Calculated properties

Task: estimate the HSE06 with spin-orbit coupling result for CaNbO$_{4}$ [P2$_{1}$/c].
Answer: excess of the least direct gap over the band gap by HSE06 with spin-orbit coupling 0.00 eV and narrowing of HSE06's band gap by spin-orbit coupling 0.01 eV

Task: estimate the HSE06 with spin-orbit coupling result for NaGaTe2 [I4/mcm].
Answer: excess of the least direct gap over the band gap by HSE06 with spin-orbit coupling 0.29 eV and narrowing of HSE06's band gap by spin-orbit coupling 0.10 eV

Task: estimate the HSE06 with spin-orbit coupling result for CaHgZn$_{2}$Te$_{4}$ [I$\bar{4}$2m].
Answer: excess of the least direct gap over the band gap by HSE06 with spin-orbit coupling 0.00 eV and narrowing of HSE06's band gap by spin-orbit coupling 0.27 eV

Q: What does HSE06 with spin-orbit coupling give for NaGaSe$_{2}$ [I4/mcm]?
A: The excess of the least direct gap over the band gap by HSE06 with spin-orbit coupling is 0.19 eV and the narrowing of HSE06's band gap by spin-orbit coupling is 0.03 eV.

Q: What does HSE06 with spin-orbit coupling give for La$_{5}$AgS$_{8}$ [I$\bar{4}$]?
A: The excess of the least direct gap over the band gap by HSE06 with spin-orbit coupling is 0.31 eV and the narrowing of HSE06's band gap by spin-orbit coupling is 0.01 eV.

Task: estimate the HSE06 with spin-orbit coupling result for Ca$_{2}$Sn$_{3}$O$_{8}$ [C2/m].
Answer: excess of the least direct gap over the band gap by HSE06 with spin-orbit coupling 0.28 eV and narrowing of HSE06's band gap by spin-orbit coupling 0.00 eV

Q: What does HSE06 with spin-orbit coupling give for AcBi$_{3}$S$_{6}$ [P2$_{1}$/m]?
A: The excess of the least direct gap over the band gap by HSE06 with spin-orbit coupling is 0.05 eV and the narrowing of HSE06's band gap by spin-orbit coupling is 0.62 eV.

Q: What does HSE06 with spin-orbit coupling give for Mg2SnSiAs4 [I-4]?
A: The excess of the least direct gap over the band gap by HSE06 with spin-orbit coupling is 0.00 eV and the narrowing of HSE06's band gap by spin-orbit coupling is 0.08 eV.

Task: estimate the HSE06 with spin-orbit coupling result for Ag2BeSnTe4 [I-42m].
Answer: excess of the least direct gap over the band gap by HSE06 with spin-orbit coupling 0.00 eV and narrowing of HSE06's band gap by spin-orbit coupling 0.22 eV

Q: What does HSE06 with spin-orbit coupling give for Ag$_{2}$CuSbS$_{4}$ [I$\bar{4}$2m]?
A: The excess of the least direct gap over the band gap by HSE06 with spin-orbit coupling is 0.00 eV and the narrowing of HSE06's band gap by spin-orbit coupling is 0.01 eV.

Q: What does HSE06 with spin-orbit coupling give for Tl$_{2}$Hg$_{3}$Te$_{4}$ [C2/c]?
A: The excess of the least direct gap over the band gap by HSE06 with spin-orbit coupling is 0.00 eV and the narrowing of HSE06's band gap by spin-orbit coupling is 0.18 eV.

Q: What does HSE06 with spin-orbit coupling give for rock-salt germanium selenide?
A: The excess of the least direct gap over the band gap by HSE06 with spin-orbit coupling is 0.00 eV and the narrowing of HSE06's band gap by spin-orbit coupling is 0.03 eV.

Task: estimate the HSE06 with spin-orbit coupling result for orthorhombic barium digermanide.
Answer: excess of the least direct gap over the band gap by HSE06 with spin-orbit coupling 0.11 eV and narrowing of HSE06's band gap by spin-orbit coupling 0.00 eV

Task: estimate the HSE06 with spin-orbit coupling result for Tl$_{2}$GeAs$_{2}$S$_{6}$ [P$\bar{3}$].
Answer: excess of the least direct gap over the band gap by HSE06 with spin-orbit coupling 0.14 eV and narrowing of HSE06's band gap by spin-orbit coupling 0.02 eV